| crystal | symmetry | theory | formation energy [eV per atom] |
|---|---|---|---|
| Ti13Ir8Sn3O4 | R-3m | r2SCAN | -1.34 |
| HfZr₂N₂Te | P6₃/mmc | r2SCAN | -1.42 |